Calculated properties

Au [Fm-3m], jump of one solute Ti atom into a neighboring Au vacancy, 2.92 Å jump with fractional vector 0, 0.5, 0.5 by PBEsol + a wind-force scattering model (remark: the same calculation in r2SCAN missed its lab check; the functionals differ widely; not relaxed in its magnetic state) -> electron-wind coefficient K, the wind's effective charge times the resistivity (negative if pushed along the electron flow) (current along the jump) -381 μΩ cm
ruthenium metal [No. 194], exchange of a solute Cr atom with a neighboring Ru vacancy, d = 2.64 Å, Δ(x, y, z) = (0.33, 0.67, 0.5) in fractional coordinates by r²SCAN + a wind-force scattering model (remark: this method missed its lab check; the functionals differ widely; its sign is often wrong in transition metals) -> electron-wind coefficient K, the wind's effective charge times the resistivity (negative if pushed along the electron flow) (current along the jump) 79 μΩ cm, electron-wind coefficient K, the wind's effective charge times the resistivity (negative if pushed along the electron flow) (current along c) 80 μΩ cm, electron-wind coefficient K, the wind's effective charge times the resistivity (negative if pushed along the electron flow) (current across c) 76 μΩ cm
aluminum [No. 225], exchange of a solute Si atom with a neighboring Al vacancy, d = 2.83 Å, Δ(x, y, z) = (0, 0.5, 0.5) in fractional coordinates by r²SCAN + a wind-force scattering model (remark: this method missed its lab check) -> electron-wind coefficient K, the wind's effective charge times the resistivity (negative if pushed along the electron flow) (current along the jump) -295 μΩ cm